crystal, case, functional, remark, Hf 4f7/2 binding energy shift relative to the substrate peak [eV]
pristine monoclinic HfO2(001), "surface Hf atom (bonded to 6 O and H; 1.2 Å below the adsorbate-free surface's top heavy atom) beside reacted B2H6 (split into BH2 (on Hf and O) and BH4 (on Hf)), coverage 0.95 × 10¹⁴ cm⁻²", HSE06 ΔSCF on r2SCAN+rVV10 geometries, "its lab check passed, but had no case like this; the surface is metastable, as it has a lower form; other products may be lower; less sure for a transition metal in a compound", 0.23